Compound  Space group  System  Functional  Total magnetic moment per cell [Bohr magnetons]  Largest atomic spin magnetic moment [Bohr magnetons]  Magnitude of the largest atomic orbital magnetic moment [Bohr magnetons]
ceria (CeO2)  Fm-3m  neutral Ce vacancy, 48-atom cell  PBEsol+SOC  3.941  0.312  0.006